Heusler GdPd₂In
functional: hybrid DFT (HSE06)
lowest Γ-point phonon frequency excluding acoustic modes (imaginary reported as negative): 62.38 1/cm

Co₂Zn₂Ge [P-3m1, #164], -2.4% [11-20] uniaxial strain, lateral dimensions fixed
functional: hybrid DFT (HSE06)
lowest Γ-point phonon frequency excluding acoustic modes (imaginary reported as negative): 121.8 1/cm

Ba₂Ta₂O₇ [Imma, #74], [001]–[010] shear strain: +3.6%
functional: r2SCAN+D3(BJ)-ATM
lowest Γ-point phonon frequency excluding acoustic modes (imaginary reported as negative): -74.36 1/cm
relative permittivity εr (electronic contribution, averaged over directions): 4.547
polarization-averaged long-wavelength refractive index: 2.132

ZnRhF₆ [R-3, #148]
functional: SevenNet-0 (machine-learned potential)
lowest Γ-point phonon frequency excluding acoustic modes (imaginary reported as negative): 102.9 1/cm